1. orthorhombic TiPt5 (Cmmm): SevenNet-0 (machine-learned potential) E_f -0.63 eV atom⁻¹
2. cubic NbRhCu4 (F-43m): r2SCAN-L E_f -0.12 eV atom⁻¹
3. orthorhombic BeGePAs (I212121): PET-MAD-S 1.6 (machine-learned potential) E_f -0.28 eV atom⁻¹
4. trigonal GaAl3B2As6 (P3m1): r2SCAN+D3(BJ) E_f -0.23 eV atom⁻¹
5. trigonal Ta4W5 (P-3m1): MACE-MPA-0 (machine-learned potential) E_f -0.12 eV atom⁻¹
6. InAl3Sb3As (R3m): PET-OMat-S (machine-learned potential) E_f -0.17 eV atom⁻¹
7. monoclinic La2Ba2S3OCl2 (Pm): MACE-MPA-0 (machine-learned potential) E_f -2.33 eV atom⁻¹
8. ScFeO3 (R-3c): revTPSS (remark: doubtful: it includes the strain energy of another functional's geometry) E_f -2.18 eV atom⁻¹
9. rhombohedral CaLa2ZrO6 (R3): SevenNet-l3i5 (machine-learned potential) E_f -3.34 eV atom⁻¹
10. Cs2CaCl2I2 (I4/mmm): r2SCAN+D3(BJ) E_f -2.36 eV atom⁻¹
11. orthorhombic SrZnHgAl2 (Cmcm): PET-OMAD-S (machine-learned potential) E_f -0.34 eV atom⁻¹
12. rhombohedral CuLuS2 (R-3m): PET-OMat-S (machine-learned potential) E_f -1.22 eV atom⁻¹
13. AlB2-type ZrB2: RPA@r2SCAN E_f -1.06 eV atom⁻¹ [experiment: formation enthalpy -322.59 kJ/mol (298 K)]
14. tetragonal NbPd2Zn3 (P4mm): PBEsol E_f -0.33 eV atom⁻¹
15. tetragonal Mn3ReGa4Si4 (I4mm): r2SCAN+rVV10 (remark: doubtful: it includes the strain energy of another functional's geometry) E_f -0.20 eV atom⁻¹
16. tetragonal GeTe3 (P4/mmm): PET-OMAD-S (machine-learned potential) E_f -0.01 eV atom⁻¹
17. LiAlTe2 (P-3m1): AM05 E_f -0.61 eV atom⁻¹
18. orthorhombic W3NbC4 (Amm2): PET-MAD-S 1.6 (machine-learned potential) E_f -0.28 eV atom⁻¹
19. orthorhombic Ti4Zr4Bi3Sb (Amm2): r2SCAN E_f -0.31 eV atom⁻¹
20. trigonal TaCo2P2 (P-3m1): optB86b-vdW E_f -0.69 eV atom⁻¹
21. CuYSe2 (P3m1): PET-OMat-S (machine-learned potential) (remark: doubtful: it relaxed to a cell whose proportions differ from the given one's by over 8%) E_f -1.00 eV atom⁻¹
22. tetragonal Mg4Ag3In (P4/mmm): HSE06 E_f -0.19 eV atom⁻¹
23. CaRuIrSi2 (I-4m2): LDA E_f -0.89 eV atom⁻¹
24. monoclinic NaTlFe2S4 (Cm): AM05 (remark: not the ground state; doubtful: it includes the strain energy of another functional's geometry) E_f -0.46 eV atom⁻¹